DFT results

Crystal	Symmetry	System	Theory	Surface formation energy [J/m2]
Ru2Al3	I4/mmm	(110) surface, 8.7 Å film	PET-MAD-S 1.6 (machine-learned potential)	2.26